Calculated properties

According to r2SCAN+rVV10 shifted to the HSE06 gap, Tl2CuCdCl6 [I4/m] has a theoretical onset above band gap of 0.00 eV, an onset of direct absorption at 10 per μm of 2.47 eV, a direct absorption at 589 nm of 0.00 per μm and an efficiency of an ideal solar cell 0.5 μm thick by direct absorption of 18.3 %.

At the DFT-r2SCAN level, HfFeC [P-62m, #189] shows a log moment slope with log volume of 3.92 and a hydrostatic bulk modulus of 223 GPa.

At the r2SCAN shifted to the HSE06 gap level, BaY2F8 [I-42m] shows a refractive index at long wavelengths of 1.46, an electronic permittivity of 2.12, a refractive index at 589 nm of 1.46, a birefringence at long wavelengths of 0.000, a birefringence at 589 nm of 0.000 and a Abbe number of 91. When BaY2F8 (monoclinic, C2/m) is measured, the refractive index is 1.51 (at 1000 nm, average over directions).

According to r2SCAN+U+rVV10, Ti2I3Br3 [Pm, #6] has a hole mass (along b) of 1.4 m_e.

According to DFT-r2SCAN, Y2PtGa3 [Cm, #8] has a mean Bader charge (Y) of 1.68 e, a mean Bader charge (Pt) of -1.82 e and a mean Bader charge (Ga) of -0.51 e.

At the r2SCAN+rVV10 shifted to the HSE06 gap level, C6HCl6N [Pbcm] shows an onset of direct absorption at 1 per μm of 4.43 eV, a theoretical onset above band gap of 0.10 eV, an onset of direct absorption at 10 per μm of 4.49 eV, a direct absorption at 589 nm of 0.00 per μm and an efficiency of an ideal solar cell 0.5 μm thick by direct absorption of 0.0 %.

At the DFT-r2SCAN level, MnPt9Ge2 [P4/mmm, #123] shows a quadrupole coupling size (Ge) of 0.430 MHz and a highest NQR line (Ge) of 0.071 MHz.

According to r2SCAN+rVV10 shifted to the HSE06 gap, C30H30N4O8 [P-1, #2] has a refractive index at long wavelengths of 1.82, an electronic permittivity of 3.30, a refractive index at 589 nm of 1.90, a birefringence at long wavelengths of 0.479, a birefringence at 589 nm of 0.574 and an onset of direct absorption at 1 per μm of 2.50 eV.